DFT results

We ran HSEsol on Ti2WAl2 intermetallic in C2/m (+2.4% (001) biaxial strain) and found that its average volume per atom is 16.1 Å3/atom.
We ran MACE-MPA-0 (machine-learned potential) on palladium tin bismuth antimonide (PdSnBiSb) in Pm (remark: doubtful: it relaxed to a cell whose proportions differ from the given one's by over 8%) and found that its bulk modulus is 48 GPa.
When Nb3Se in Pm-3n is calculated with HSE, the ΔEf is -0.28 eV atom⁻¹.
When Sc5BiSiSe3S2 in Cm is calculated with PET-OMat-S (machine-learned potential) (remark: without LO-TO splitting), the top zone-centre optical mode is 450 1/cm.
We ran r²SCAN on BaSrZr2O6 in P4/mmm and found that its computed Eg (direct) is 3.844 eV.
We ran r²SCAN on wurtzite mercury telluride and found that its computed band gap is 0.00 eV. When HgTe (F-43m) is measured, the band gap is 0.0 eV (300 K).
When cadmium hafnium nitride (CdHfN2) in I41/amd is calculated with GLLB-SC, the computed Eg (direct) is 2.261 eV.
When ScTiSnN in P-6m2 is calculated with TM, the density of states within about 0.2 eV of the Fermi energy is 0.502 states/eV per atom.